| Crystal | Symmetry | System | Theory | Result | measured |
|---|---|---|---|---|---|
| Mn$_3$Co$_3$GaPb | P4mm, no. 99 | - | DFT-PBEsol | D$_{calc}$ 9.912 g/cm³; average nearest-neighbor distance ⟨d$_{NN}$⟩ 2.505 angstrom; lattice parameter along the a axis 3.888 angstrom; unit-cell edge length c 6.855 angstrom; mean distance d$_{avg}$ of the 12 nearest atoms from the Pb site 2.720 angstrom | - |
| WHfSSe3 | P3m1 | - | PBE+D3(BJ) | D$_{calc}$ 8.262 g/cm³; average nearest-neighbor distance ⟨d$_{NN}$⟩ 2.564 angstrom; lattice parameter along the a axis 3.414 angstrom; unit-cell edge length c 12.57 angstrom; mean distance d$_{avg}$ of the 6 nearest atoms from the Hf site 2.633 angstrom | - |
| stannite-type Cu$_2$HgSiTe$_4$ | - | - | DFT-PBEsol | D$_{calc}$ 6.531 g/cm³; average nearest-neighbor distance ⟨d$_{NN}$⟩ 2.585 angstrom; lattice parameter along the a axis 6.115 angstrom; unit-cell edge length c 11.78 angstrom; mean distance d$_{avg}$ of the 4 nearest atoms from the Hg site 2.831 angstrom | density = 6.551 g/cm³ (stannite, 300 K, X-ray), a = 6.092, c = 11.831 Å (tetragonal) |
| Au3Mg | Pm-3m | - | DFT-PBEsol | D$_{calc}$ 15.10 g/cm³; average nearest-neighbor distance ⟨d$_{NN}$⟩ 2.881 angstrom; lattice parameter along the a axis 4.075 angstrom; mean distance d$_{avg}$ of the 12 nearest atoms from the Mg site 2.881 angstrom | - |
| t-ZrO$_2$ | - | - | DFT (r2SCAN) | D$_{calc}$ 6.032 g/cm³; average nearest-neighbor distance ⟨d$_{NN}$⟩ 2.077 angstrom; lattice parameter along the a axis 3.603 angstrom; unit-cell edge length c 5.226 angstrom; shortest Zr nearest-neighbor distance 2.077 angstrom | density = 6.1 g/cm³ (tetragonal, high-temperature form), a = 5.11 Å (tetragonal, face-centred fluorite-type cell) |
| γ-Si3N4 | Fd-3m | +1% biaxial strain in the (001) plane | DFT-PBE | D$_{calc}$ 3.896 g/cm³; average nearest-neighbor distance ⟨d$_{NN}$⟩ 1.820 angstrom; d$_{min}$(Si–first shell) 1.795 angstrom; longest center-to-vertex distance in the Si coordination polyhedron 1.906 angstrom; perpendicular strain ε$_⊥$ along the (001) normal -0.707 % | unstrained Si3N4 (γ, Fd-3m): density = 4 g/cm³ |
| YInAl$_2$N$_4$ | P4/mmm, no. 123 | - | DFT-PBEsol | D$_{calc}$ 5.741 g/cm³; average nearest-neighbor distance ⟨d$_{NN}$⟩ 2.170 angstrom; lattice parameter along the a axis 3.208 angstrom; unit-cell edge length c 8.819 angstrom; mean distance d$_{avg}$ of the 6 nearest atoms from the Y site 2.267 angstrom | - |
| SnPbGe2 | Pmm2 | - | DFT-PBEsol | D$_{calc}$ 6.515 g/cm³; average nearest-neighbor distance ⟨d$_{NN}$⟩ 2.617 angstrom; lattice parameter along the a axis 4.303 angstrom; lattice parameter b 4.408 angstrom; unit-cell edge length c 6.331 angstrom; mean distance d$_{avg}$ of the 4 nearest atoms from the Pb site 2.791 angstrom | - |
| LaHfNO$_2$ | Pmma, no. 51 | - | DFT (r2SCAN) | D$_{calc}$ 8.622 g/cm³; average nearest-neighbor distance ⟨d$_{NN}$⟩ 2.149 angstrom; lattice parameter along the a axis 5.924 angstrom; lattice parameter b 3.973 angstrom; unit-cell edge length c 5.948 angstrom; mean distance d$_{avg}$ of the 6 nearest atoms from the Hf site 2.078 angstrom | - |
| La$_2$MoFeSn$_2$ | P$\bar{4}$m2, no. 115 | - | DFT-PBE | D$_{calc}$ 7.208 g/cm³; average nearest-neighbor distance ⟨d$_{NN}$⟩ 2.903 angstrom; lattice parameter along the a axis 4.575 angstrom; unit-cell edge length c 7.343 angstrom; mean distance d$_{avg}$ of the 4 nearest atoms from the Sn site 2.751 angstrom | - |
| Zr$_4$Al$_2$CO | P312, no. 149 | - | DFT-PBEsol | D$_{calc}$ 5.676 g/cm³; average nearest-neighbor distance ⟨d$_{NN}$⟩ 2.436 angstrom; lattice parameter along the a axis 5.612 angstrom; unit-cell edge length c 14.38 angstrom | - |
| SrPbDySbO$_6$ | F$\bar{4}$3m, no. 216 | - | DFT-PBE | D$_{calc}$ 7.518 g/cm³; average nearest-neighbor distance ⟨d$_{NN}$⟩ 2.215 angstrom; lattice parameter along the a axis 8.417 angstrom; mean distance d$_{avg}$ of the 12 nearest atoms from the Pb site 2.978 angstrom | - |